Relaxed structures from a DFT study of the ligand transfer O* + CF4 → O-CF3* + F*, which hands F to a top Hf atom (originally bonded to 5 O) on bare amorphous HfO2

They can include metastable forms and reference structures, such as a clean host or a free molecule. Learned potentials proposed many of the starting structures, and made any amorphous part.

A slab (CF4H6Hf28O59), relaxed in r2SCAN+rVV10 with the first 49 atoms held:
98
Lattice="11.0452 0 0 -0.3012 10.8186 0 0 0 27.5" pbc="T T F"
H 3.936 6.808 6
O 4.147 7.473 6.655
H 0.503 1.544 7.021
H 2.618 3.776 7.005
O 1.034 0.885 7.479
O 1.971 3.436 7.627
H 6.892 8.544 7.691
O 1.544 9.102 7.869
O 9.528 8.735 8.066
Hf 3.057 7.979 8.209
H 4.377 10.627 8.22
O 2.018 6.307 8.3
O 4.565 9.685 8.312
O 6.901 8.257 8.61
Hf -0.088 9.996 8.559
O 10.165 4.413 8.75
Hf 2.333 1.742 8.914
O 4.261 1.958 8.916
Hf 1.026 4.792 8.981
H 6.879 6.044 8.958
O 9.872 0.572 9.287
O 6.962 5.309 9.578
O 7.571 2.533 9.751
Hf 8.725 8.243 9.782
O 1.72 0.124 9.932
Hf 5.617 9.168 10.042
O 1.548 3.061 10.13
Hf 8.717 4.309 10.109
O 3.958 7.954 10.117
Hf 5.618 2.347 10.356
O 9.403 6.454 10.389
O 10.53 9.066 10.431
O 5.564 0.263 10.567
Hf 8.797 1.012 10.78
O 7.66 9.826 10.836
O 0.983 5.385 10.872
O 5.046 4.194 10.951
O 6.887 7.56 10.973
O 9.74 2.813 11.215
Hf 6.206 5.764 11.69
O 1.466 8.172 11.661
Hf 0.733 10.249 11.7
Hf -0.152 6.857 11.828
Hf 0.517 3.438 11.92
O 7.726 4.499 11.956
O 4.279 2.079 12.061
O 6.846 1.814 12.203
Hf 3.387 7.977 12.179
O 5.192 9.052 12.168
O 9.952 0.184 12.289
O 4.147 6.129 12.334
O 0.998 1.499 12.38
O 2.83 10.183 12.49
Hf 5.099 0.279 12.632
O 10.296 5.053 12.597
Hf 3.984 3.959 12.727
Hf 7.378 8.727 12.75
O 9.424 8.084 12.852
O 2.009 4.166 13.175
O 6.754 6.898 13.413
Hf 7.413 3.093 13.646
O 5.73 4.435 13.634
O 6.657 10.442 13.581
O 0.479 9.923 13.773
O 0.501 6.811 13.912
Hf 10.748 1.038 14.03
O -0.075 3.128 14.177
O 3.054 8.126 14.275
O 8.75 1.661 14.406
O 4.433 0.3 14.512
O 3.773 2.947 14.552
Hf 10.325 5.117 14.581
O 8.352 4.695 14.7
Hf 10.236 8.577 14.802
O 7.918 8.669 14.942
Hf 2.322 10.177 14.92
Hf 1.903 3.324 15.042
O 1.537 1.28 15.127
O 6.277 2.474 15.197
Hf 7.541 6.526 15.201
Hf 1.97 6.81 15.329
Hf 7.634 10.782 15.273
O 9.669 10.449 15.448
O 3.353 5.284 15.516
O 9.552 6.774 15.62
Hf 5.056 4.171 15.781
O 0.857 4.961 15.835
O 0.985 8.498 15.907
Hf 4.912 1.071 16.326
O 6.237 5.72 16.348
O 6.626 0.134 16.694
O 3.097 10.625 16.679
O 4.486 2.861 17.141
F 2.373 6.916 17.729
F 2.256 4.889 18.523
F 4.161 5.907 18.452
C 2.875 6.034 18.66
F 2.642 6.551 19.841

A slab (CF4H6Hf28O59), relaxed in r2SCAN+rVV10 with the first 49 atoms held:
98
Lattice="11.0452 0 0 -0.3012 10.8186 0 0 0 27.5" pbc="T T F"
H 3.936 6.808 6
O 4.147 7.473 6.655
H 0.503 1.544 7.021
H 2.618 3.776 7.005
O 1.034 0.885 7.479
O 1.971 3.436 7.627
H 6.892 8.544 7.691
O 1.544 9.102 7.869
O 9.528 8.735 8.066
Hf 3.057 7.979 8.209
H 4.377 10.627 8.22
O 2.018 6.307 8.3
O 4.565 9.685 8.312
O 6.901 8.257 8.61
Hf -0.088 9.996 8.559
O 10.165 4.413 8.75
Hf 2.333 1.742 8.914
O 4.261 1.958 8.916
Hf 1.026 4.792 8.981
H 6.879 6.044 8.958
O 9.872 0.572 9.287
O 6.962 5.309 9.578
O 7.571 2.533 9.751
Hf 8.725 8.243 9.782
O 1.72 0.124 9.932
Hf 5.617 9.168 10.042
O 1.548 3.061 10.13
Hf 8.717 4.309 10.109
O 3.958 7.954 10.117
Hf 5.618 2.347 10.356
O 9.403 6.454 10.389
O 10.53 9.066 10.431
O 5.564 0.263 10.567
Hf 8.797 1.012 10.78
O 7.66 9.826 10.836
O 0.983 5.385 10.872
O 5.046 4.194 10.951
O 6.887 7.56 10.973
O 9.74 2.813 11.215
Hf 6.206 5.764 11.69
O 1.466 8.172 11.661
Hf 0.733 10.249 11.7
Hf -0.152 6.857 11.828
Hf 0.517 3.438 11.92
O 7.726 4.499 11.956
O 4.279 2.079 12.061
O 6.846 1.814 12.203
Hf 3.387 7.977 12.179
O 5.192 9.052 12.168
O 9.952 0.184 12.289
O 4.147 6.129 12.334
O 0.996 1.5 12.382
O 2.828 10.184 12.492
Hf 5.102 0.281 12.631
O 10.298 5.052 12.599
Hf 3.983 3.96 12.728
O 9.421 8.082 12.85
Hf 7.377 8.724 12.752
O 2.008 4.164 13.177
O 6.751 6.895 13.414
Hf 7.414 3.092 13.647
O 5.731 4.431 13.635
O 6.657 10.442 13.582
O 0.477 9.924 13.771
O 0.505 6.81 13.91
Hf 10.748 1.038 14.031
O -0.072 3.129 14.187
O 3.056 8.132 14.273
O 8.751 1.659 14.406
O 4.43 0.303 14.51
O 3.772 2.944 14.549
Hf 10.334 5.12 14.584
O 8.361 4.693 14.694
Hf 10.235 8.575 14.802
O 7.912 8.666 14.944
Hf 2.319 10.179 14.91
Hf 1.906 3.324 15.047
O 1.539 1.278 15.129
O 6.278 2.465 15.197
Hf 7.543 6.517 15.199
Hf 1.981 6.815 15.329
Hf 7.632 10.78 15.274
O 9.667 10.447 15.446
O 3.369 5.293 15.501
O 9.551 6.772 15.618
Hf 5.056 4.163 15.781
O 0.872 4.971 15.841
O 0.971 8.494 15.902
Hf 4.91 1.064 16.325
O 6.252 5.695 16.352
O 6.623 0.127 16.697
O 3.103 10.603 16.676
O 4.476 2.851 17.135
F 4.855 8.151 17.134
F 2.865 7.368 17.538
C 4.082 7.701 18.091
F 4.578 6.616 18.634
F 3.867 8.616 18.997

A slab (CF4H6Hf28O59), relaxed in r2SCAN+rVV10 with the first 49 atoms held:
98
Lattice="11.0452 0 0 -0.3012 10.8186 0 0 0 27.5" pbc="T T F"
H 3.936 6.808 6
O 4.147 7.473 6.655
H 0.503 1.544 7.021
H 2.618 3.776 7.005
O 1.034 0.885 7.479
O 1.971 3.436 7.627
H 6.892 8.544 7.691
O 1.544 9.102 7.869
O 9.528 8.735 8.066
Hf 3.057 7.979 8.209
H 4.377 10.627 8.22
O 2.018 6.307 8.3
O 4.565 9.685 8.312
O 6.901 8.257 8.61
Hf -0.088 9.996 8.559
O 10.165 4.413 8.75
Hf 2.333 1.742 8.914
O 4.261 1.958 8.916
Hf 1.026 4.792 8.981
H 6.879 6.044 8.958
O 9.872 0.572 9.287
O 6.962 5.309 9.578
O 7.571 2.533 9.751
Hf 8.725 8.243 9.782
O 1.72 0.124 9.932
Hf 5.617 9.168 10.042
O 1.548 3.061 10.13
Hf 8.717 4.309 10.109
O 3.958 7.954 10.117
Hf 5.618 2.347 10.356
O 9.403 6.454 10.389
O 10.53 9.066 10.431
O 5.564 0.263 10.567
Hf 8.797 1.012 10.78
O 7.66 9.826 10.836
O 0.983 5.385 10.872
O 5.046 4.194 10.951
O 6.887 7.56 10.973
O 9.74 2.813 11.215
Hf 6.206 5.764 11.69
O 1.466 8.172 11.661
Hf 0.733 10.249 11.7
Hf -0.152 6.857 11.828
Hf 0.517 3.438 11.92
O 7.726 4.499 11.956
O 4.279 2.079 12.061
O 6.846 1.814 12.203
Hf 3.387 7.977 12.179
O 5.192 9.052 12.168
O 9.911 0.175 12.293
O 0.96 1.474 12.347
O 4.168 6.135 12.313
O 10.328 5.036 12.618
O 2.8 10.209 12.565
Hf 5.139 0.297 12.679
Hf 7.392 8.727 12.74
Hf 3.998 3.96 12.791
O 9.401 8.07 12.831
O 2.047 4.041 13.155
O 6.776 6.906 13.409
Hf 7.531 3.153 13.573
O 5.795 4.441 13.631
O 6.656 10.449 13.598
O 0.434 9.879 13.667
O 0.472 6.874 13.929
Hf 10.75 1.04 14.006
O 3.081 8.124 14.223
O -0.045 3.104 14.267
O 8.761 1.654 14.373
Hf 10.436 5.16 14.608
O 4.421 0.156 14.656
O 3.866 2.844 14.697
O 8.426 4.735 14.687
Hf 2.239 10.068 14.65
Hf 10.287 8.544 14.796
O 7.96 8.68 14.935
O 1.588 1.114 15.005
O 6.403 2.587 15.152
Hf 1.929 3.195 15.176
O 3.514 5.324 15.177
Hf 7.631 6.567 15.183
Hf 7.703 10.772 15.259
O 9.725 10.456 15.432
Hf 2.135 6.786 15.481
O 9.618 6.793 15.684
Hf 5.155 4.368 15.752
O 1.001 5.019 15.785
O 1.068 8.701 15.788
Hf 5.142 1.42 16.137
O 6.307 5.872 16.364
O 6.687 0.289 16.643
O 3.304 0.315 17.127
F 1.984 2.763 17.097
O 4.832 3.054 17.185
F 2.782 7.138 17.243
F 1.291 0.368 17.993
C 2.528 0.699 17.973
F 2.883 1.314 19.04

A slab (CF4H6Hf28O59), relaxed in r2SCAN+rVV10 with the first 49 atoms held:
98
Lattice="11.0452 0 0 -0.3012 10.8186 0 0 0 27.5" pbc="T T F"
H 3.936 6.808 6
O 4.147 7.473 6.655
H 0.503 1.544 7.021
H 2.618 3.776 7.005
O 1.034 0.885 7.479
O 1.971 3.436 7.627
H 6.892 8.544 7.691
O 1.544 9.102 7.869
O 9.528 8.735 8.066
Hf 3.057 7.979 8.209
H 4.377 10.627 8.22
O 2.018 6.307 8.3
O 4.565 9.685 8.312
O 6.901 8.257 8.61
Hf -0.088 9.996 8.559
O 10.165 4.413 8.75
Hf 2.333 1.742 8.914
O 4.261 1.958 8.916
Hf 1.026 4.792 8.981
H 6.879 6.044 8.958
O 9.872 0.572 9.287
O 6.962 5.309 9.578
O 7.571 2.533 9.751
Hf 8.725 8.243 9.782
O 1.72 0.124 9.932
Hf 5.617 9.168 10.042
O 1.548 3.061 10.13
Hf 8.717 4.309 10.109
O 3.958 7.954 10.117
Hf 5.618 2.347 10.356
O 9.403 6.454 10.389
O 10.53 9.066 10.431
O 5.564 0.263 10.567
Hf 8.797 1.012 10.78
O 7.66 9.826 10.836
O 0.983 5.385 10.872
O 5.046 4.194 10.951
O 6.887 7.56 10.973
O 9.74 2.813 11.215
Hf 6.206 5.764 11.69
O 1.466 8.172 11.661
Hf 0.733 10.249 11.7
Hf -0.152 6.857 11.828
Hf 0.517 3.438 11.92
O 7.726 4.499 11.956
O 4.279 2.079 12.061
O 6.846 1.814 12.203
Hf 3.387 7.977 12.179
O 5.192 9.052 12.168
O 9.939 0.187 12.289
O 4.168 6.138 12.31
O 0.987 1.487 12.368
O 10.32 5.047 12.616
O 2.806 10.195 12.563
Hf 5.135 0.294 12.658
Hf 7.391 8.722 12.747
Hf 4.01 3.965 12.756
O 9.418 8.088 12.837
O 2.037 4.071 13.142
O 6.778 6.894 13.413
Hf 7.482 3.134 13.611
O 5.781 4.436 13.621
O 6.678 10.447 13.583
O 0.467 9.925 13.714
O 0.474 6.846 13.942
Hf 10.753 1.048 14.023
O -0.051 3.124 14.197
O 3.08 8.132 14.253
O 8.751 1.661 14.397
O 4.459 0.197 14.573
O 3.844 2.832 14.564
Hf 10.408 5.155 14.609
O 8.409 4.722 14.686
Hf 2.267 10.076 14.744
Hf 10.28 8.548 14.801
O 7.937 8.666 14.945
Hf 1.953 3.27 15.015
O 1.569 1.23 15.094
O 3.439 5.252 15.11
O 6.331 2.574 15.212
Hf 7.594 6.547 15.2
Hf 7.682 10.766 15.267
O 9.707 10.45 15.425
Hf 2.113 6.787 15.476
Hf 5.085 4.294 15.73
O 9.594 6.784 15.674
O 0.979 4.939 15.821
O 1.043 8.648 15.804
Hf 5.033 1.291 16.189
O 6.256 5.795 16.34
O 6.662 0.272 16.65
O 3.099 10.664 16.735
O 4.472 2.987 17.078
F 2.787 6.996 17.24
C 2.69 10.702 17.994
F 1.856 0.588 18.155
F 2.507 9.508 18.536
F 3.96 0.528 18.725

A slab (CF4H6Hf28O59), relaxed in r2SCAN+rVV10 with the first 49 atoms held:
98
Lattice="11.0452 0 0 -0.3012 10.8186 0 0 0 27.5" pbc="T T F"
H 3.936 6.808 6
O 4.147 7.473 6.655
H 0.503 1.544 7.021
H 2.618 3.776 7.005
O 1.034 0.885 7.479
O 1.971 3.436 7.627
H 6.892 8.544 7.691
O 1.544 9.102 7.869
O 9.528 8.735 8.066
Hf 3.057 7.979 8.209
H 4.377 10.627 8.22
O 2.018 6.307 8.3
O 4.565 9.685 8.312
O 6.901 8.257 8.61
Hf -0.088 9.996 8.559
O 10.165 4.413 8.75
Hf 2.333 1.742 8.914
O 4.261 1.958 8.916
Hf 1.026 4.792 8.981
H 6.879 6.044 8.958
O 9.872 0.572 9.287
O 6.962 5.309 9.578
O 7.571 2.533 9.751
Hf 8.725 8.243 9.782
O 1.72 0.124 9.932
Hf 5.617 9.168 10.042
O 1.548 3.061 10.13
Hf 8.717 4.309 10.109
O 3.958 7.954 10.117
Hf 5.618 2.347 10.356
O 9.403 6.454 10.389
O 10.53 9.066 10.431
O 5.564 0.263 10.567
Hf 8.797 1.012 10.78
O 7.66 9.826 10.836
O 0.983 5.385 10.872
O 5.046 4.194 10.951
O 6.887 7.56 10.973
O 9.74 2.813 11.215
Hf 6.206 5.764 11.69
O 1.466 8.172 11.661
Hf 0.733 10.249 11.7
Hf -0.152 6.857 11.828
Hf 0.517 3.438 11.92
O 7.726 4.499 11.956
O 4.279 2.079 12.061
O 6.846 1.814 12.203
Hf 3.387 7.977 12.179
O 5.192 9.052 12.168
O 9.911 0.175 12.293
O 0.961 1.474 12.346
O 4.168 6.135 12.313
O 10.328 5.036 12.618
O 2.8 10.209 12.565
Hf 5.139 0.297 12.679
Hf 7.392 8.727 12.74
Hf 3.997 3.96 12.791
O 9.401 8.07 12.831
O 2.047 4.041 13.155
O 6.776 6.906 13.409
Hf 7.531 3.153 13.572
O 5.795 4.44 13.631
O 6.657 10.449 13.598
O 0.434 9.879 13.667
O 0.472 6.874 13.93
Hf 10.75 1.04 14.006
O 3.081 8.124 14.223
O -0.045 3.104 14.266
O 8.761 1.654 14.373
Hf 10.436 5.16 14.608
O 4.421 0.157 14.656
O 3.866 2.844 14.697
O 8.426 4.734 14.687
Hf 2.239 10.068 14.651
Hf 10.287 8.544 14.796
O 7.96 8.68 14.935
O 1.588 1.114 15.004
O 6.403 2.586 15.152
Hf 1.928 3.195 15.176
O 3.514 5.325 15.178
Hf 7.631 6.566 15.182
Hf 7.703 10.772 15.259
O 9.725 10.456 15.432
Hf 2.135 6.786 15.481
O 9.618 6.793 15.684
Hf 5.155 4.368 15.752
O 1.001 5.018 15.785
O 1.067 8.7 15.788
Hf 5.142 1.42 16.137
O 6.307 5.871 16.364
O 6.686 0.289 16.643
O 3.302 0.312 17.124
F 1.984 2.761 17.097
O 4.832 3.053 17.185
F 2.782 7.139 17.243
F 1.288 0.365 17.988
C 2.526 0.695 17.97
F 2.881 1.307 19.039

A slab (CF4H6Hf28O59), relaxed in r2SCAN+rVV10 with the first 49 atoms held:
98
Lattice="11.0452 0 0 -0.3012 10.8186 0 0 0 27.5" pbc="T T F"
H 3.936 6.808 6
O 4.147 7.473 6.655
H 0.503 1.544 7.021
H 2.618 3.776 7.005
O 1.034 0.885 7.479
O 1.971 3.436 7.627
H 6.892 8.544 7.691
O 1.544 9.102 7.869
O 9.528 8.735 8.066
Hf 3.057 7.979 8.209
H 4.377 10.627 8.22
O 2.018 6.307 8.3
O 4.565 9.685 8.312
O 6.901 8.257 8.61
Hf -0.088 9.996 8.559
O 10.165 4.413 8.75
Hf 2.333 1.742 8.914
O 4.261 1.958 8.916
Hf 1.026 4.792 8.981
H 6.879 6.044 8.958
O 9.872 0.572 9.287
O 6.962 5.309 9.578
O 7.571 2.533 9.751
Hf 8.725 8.243 9.782
O 1.72 0.124 9.932
Hf 5.617 9.168 10.042
O 1.548 3.061 10.13
Hf 8.717 4.309 10.109
O 3.958 7.954 10.117
Hf 5.618 2.347 10.356
O 9.403 6.454 10.389
O 10.53 9.066 10.431
O 5.564 0.263 10.567
Hf 8.797 1.012 10.78
O 7.66 9.826 10.836
O 0.983 5.385 10.872
O 5.046 4.194 10.951
O 6.887 7.56 10.973
O 9.74 2.813 11.215
Hf 6.206 5.764 11.69
O 1.466 8.172 11.661
Hf 0.733 10.249 11.7
Hf -0.152 6.857 11.828
Hf 0.517 3.438 11.92
O 7.726 4.499 11.956
O 4.279 2.079 12.061
O 6.846 1.814 12.203
Hf 3.387 7.977 12.179
O 5.192 9.052 12.168
O 9.915 0.176 12.291
O 4.161 6.108 12.314
O 0.96 1.486 12.353
O 2.828 10.191 12.453
Hf 5.1 0.258 12.602
O 10.32 5.043 12.606
Hf 4 3.959 12.742
Hf 7.393 8.723 12.736
O 9.409 8.081 12.834
O 2.06 3.998 13.16
O 6.767 6.884 13.411
O 6.694 10.448 13.548
Hf 7.479 3.104 13.642
O 5.755 4.419 13.64
O 0.476 9.932 13.734
O 0.471 6.849 13.923
Hf 10.731 1.037 14.01
O -0.083 3.13 14.204
O 3.079 8.133 14.254
O 8.727 1.655 14.411
O 4.511 0.079 14.494
Hf 10.392 5.163 14.594
O 8.384 4.737 14.673
O 3.846 2.738 14.802
Hf 10.294 8.563 14.789
O 7.918 8.662 14.935
Hf 2.27 10.121 14.932
O 1.502 1.234 15.065
Hf 1.904 3.248 15.072
O 3.454 5.195 15.109
Hf 7.601 6.575 15.192
O 6.35 2.634 15.312
Hf 7.648 10.746 15.252
O 9.68 10.443 15.426
Hf 2.116 6.798 15.45
Hf 5.156 4.314 15.645
O 9.586 6.792 15.663
O 0.962 4.975 15.791
O 1.025 8.602 15.835
Hf 4.877 1.103 16.124
O 6.238 5.812 16.325
O 6.557 0.171 16.581
O 3.332 0.041 16.654
F 2.837 6.991 17.205
F 2.318 3.04 17.309
O 4.584 3.021 17.382
C 3.538 3.227 18.123
F 3.421 4.463 18.571
F 3.376 2.37 19.108
